Calculated properties

Crystal, Case, Method, Remark, Initial-state O 1s binding-energy shift (relative to its element's mean in the defect-free film) [eV], Initial-state O 1s binding-energy shift (relative to the same atom without the defect) [eV]
glassy InGaZnO₄, "O atom (of a hydroxyl; neighbours In at 2.12 Å (which has 6 O), In at 2.13 Å (6 O); H at 0.963 Å; 0.96 Å from the defect) at interstitial H (charge +1; as a hydroxyl; nearest metals In at 2.6 Å, In at 2.7 Å, Ga at 3.0 Å, Ga at 3.0 Å and Zn at 3.4 Å)", r²SCAN, "not checked against measurements; a learned potential made the glass; without the cell's charged background, about 0.2 eV higher per unit of positive charge; with the core hole its sign may differ", -0.08, 0.71